Calculated properties

formula	case	functional	remark	net Co growth per cycle (100 °C) [atoms/nm²]	net Si growth per cycle (100 °C) [atoms/nm²]	net Co growth per cycle (200 °C) [atoms/nm²]	net Si growth per cycle (200 °C) [atoms/nm²]
CoSi2 film grown by thermal ALD from successive Co(CH2CHCH2)(CO)3, Si2Cl6 and H2 exposures, in that order, on Co/Si-terminated CoSi2(110)	doses: 10 Pa for 2 s then 100 Pa for 10 s then 100 Pa for 10 s, with 5 s purges	a mean-field microkinetic model on r2SCAN+rVV10//rev-vdW-DF2 (worse than guessing on published processes)	this model missed its lab check; the model has no sink for the precursor's carbon, so any that stays limits growth; no growth of CoSi2; that may be false, as this functional puts deposition too far uphill	0.00	0.00	0.0053	0.0057